DFT results

Within r2SCAN+rVV10, C16H14N2O2 [P-1] is found to have a number of electrons in occupied 2p states per N atom of 3.4 and a VBM-referenced center of mass of the occupied N 2p partial DOS of -3.76 eV.
C12H25NO5 [P1] was studied in r2SCAN+rVV10, where its number of electrons in occupied 2p states per C atom equals 2.9, its VBM-referenced center of mass of the occupied C 2p partial DOS equals -4.11 eV, its number of electrons in occupied 1s states per H atom equals 0.7, its VBM-referenced center of mass of the occupied H 1s partial DOS equals -4.95 eV, its number of electrons in occupied 2p states per O atom equals 4.7 and its VBM-referenced center of mass of the occupied O 2p partial DOS equals -3.06 eV.
Within r2SCAN, Ta2SeS2 [P21/m] is found to have a number of electrons in occupied 5d states per Ta atom of 4.0, a band center ε_5d − EF of occupied Ta states of -3.39 eV, a number of electrons in occupied 4p states per Se atom of 4.5, a band center ε_4p − EF of occupied Se states of -4.45 eV, a number of electrons in occupied 3p states per S atom of 4.4 and a band center ε_3p − EF of occupied S states of -4.57 eV.
Within r2SCAN, Rb2Cu3ZnF12 [R-3m] is found to have a number of electrons in occupied 4p states per Rb atom of 6.0, a band center ε_4p − EF of occupied Rb states of -9.32 eV, a number of electrons in occupied 3d states per Cu atom of 8.8, a band center ε_3d − EF of occupied Cu states of -3.93 eV, a number of electrons in occupied 3d states per Zn atom of 9.9 and a band center ε_3d − EF of occupied Zn states of -4.14 eV.